Calculated properties

We ran r²SCAN+rVV10 on RbYHf2O6 (space group P21/c) and found that its net spin moment is 0.00 μ_B/atom.
When AlTi2S6 (space group No. 162) is calculated with vdW-DF3-opt2, the net spin moment is 0.00 μ_B/atom.
We ran DFT (r2SCAN) on the (110) surface plane of Ba4ZnO (space group No. 63) and found that its surface energy σ is 0.34 J m⁻².
When a neutral S vacancy in Ca4Ge2S3 (space group P-3m1) is calculated with r²SCAN+rVV10, the vacancy-induced Δμ_tot is 0.00 Bohr magnetons.
We ran r²SCAN+U on NaMn5Al4Si5O20(AsO4) (space group No. 120) and found that its density ρ is 4.19 g/cm³.
When the (20-21) surface plane of ScRu3Be2Al6 (space group No. 191) is calculated with DFT (r2SCAN), the WF is 4.43 eV.
When PdAu17In36 (space group No. 123) is calculated with DFT (r2SCAN), the volume per atom is 23.5 Å³ per atom.
When MgSc2HfSe6 (space group No. 146) is calculated with DFT (r2SCAN), the formation energy from the elements is -1.69 eV/atom.
We ran DFT (r2SCAN) on BaMg16Zn15Te32 (space group No. 121) and found that its volume per atom is 31.9 Å³ per atom.
When Ca3Zn3Te2O12 (space group No. 230) is calculated with hybrid DFT (HSE06), the calculated Eg (direct) is 4.30 eV, the density ρ is 5.07 g/cm³ and the energy above the convex hull of competing phases is -53 meV/atom.
We ran DFT (r2SCAN) on Hf5O9F2 (space group No. 4) and found that its net spin moment is 0.00 μ_B/atom.
We ran DFT (r2SCAN) on HgCd2ZnO4 (space group No. 82) and found that its volume per atom is 15.3 Å³ per atom.
When Mg12Zn7Al2 (space group No. 143) is calculated with DFT (r2SCAN), the calculated energy gap is 0.00 eV.
We ran DFT (r2SCAN) on ordered In0.25Al0.75N (space group No. 31) and found that its density ρ is 4.54 g/cm³, its energy above the convex hull of competing phases is 23 meV/atom and its cohesive energy Ec is 5.27 eV/atom.
When MoZn4In7Sn4P16 (space group No. 81) is calculated with DFT (r2SCAN), the maximum local moment m_max is 0.52 Bohr magnetons, the Js is 0.00 T and the lowest energy among non-FM spin configurations, referenced to FM is -30 meV per magnetic atom.
When the (10-1) surface of Mg23Sb2Se15S8 (space group P1) is calculated with DFT (r2SCAN) (remark: may be polar), the surface energy σ is 0.72 J m⁻².